PET-MAD-S 1.6 (machine-learned potential) gives ordered Sc0.5In0.5N in Pmn21, orthorhombic (remark: without LO-TO splitting) an ω_max(Γ) of 602 cm^-1. PBEsol gives BaCu2GeS3Se in P1, triclinic ((100) in-plane biaxial strain of -1%) (remark: without LO-TO splitting) an ω_max(Γ) of 384 cm^-1. r²SCAN+D3(BJ) predicts that ordered InI0.5Cl0.5Br2 in P1, triclinic (remark: without LO-TO splitting) has an ω_max(Γ) of 243 cm^-1. PBEsol predicts that Co2FeGa in P4/mmm, tetragonal (remark: without LO-TO splitting) has an ω_max(Γ) of 297 cm^-1.